Simulation summary

* surface reaction HCl(a) → Cl(a) + H(a) over Si-terminated TaSi<sub>2</sub>(10-12) precovered by Cl at 5.2 per nm², supercell area of 1.53 nm²: r²SCAN+rVV10//rev-vdW-DF2 (remark: the same calculation in rev-vdW-DF2 missed its lab check on clean surfaces' barriers) reaction barrier measured from the adsorbed reactant 0.33 eV, transition-state energy relative to the separately adsorbed products 1.59 eV, transition-state energy relative to that on the clean surface, both referenced to the gas phase 0.15 eV
* MoCl(ads) → Mo(ads) + Cl(ads) on Mo<sub>3</sub>Si(110) (Si termination) with 5.9 Si nm⁻² preadsorbed, supercell area of 1.35 nm²: rev-vdW-DF2 (remark: this method missed its lab check on clean surfaces' barriers; the surface itself rearranges; the top lies below the separated reactants or products) reaction barrier measured from the adsorbed reactant 0.32 eV, transition-state energy relative to that on the clean surface, both referenced to the gas phase -0.35 eV
* the reaction Co(CH2CHCH2)(CO)3* → Co(CH2CHCH2)(CO)2* + CO* on Co/Si-terminated CoSi(100) precovered with 5.1 I per nm², 1.56 nm² cell: r²SCAN+rVV10//rev-vdW-DF2 (remark: the same calculation in rev-vdW-DF2 missed its lab check on clean surfaces' barriers; the slab's lower magnetic state isn't used) reaction barrier measured from the adsorbed reactant 1.77 eV, apparent activation energy relative to the gas-phase reactant 1.32 eV
* Mo(CH<sub>2</sub>CHCHCH<sub>2</sub>)<sub>3</sub>* dissociation into Mo(CH<sub>2</sub>CHCHCH<sub>2</sub>)<sub>2</sub>* and CH<sub>2</sub>CHCHCH<sub>2</sub>* on O-precovered Mo(110) (11.4 O/nm²), supercell area of 1.75 nm²: rev-vdW-DF2 (remark: this method missed its lab check on clean surfaces' barriers; the layer has a lower arrangement that the search missed; the barrier may be far too high, as the path may not begin at the reactant's lowest pose; the layer rearranges into a higher form than its reference, and a lower one may exist; only an estimate, as no saddle converged) reaction barrier measured from the adsorbed reactant 2.10 eV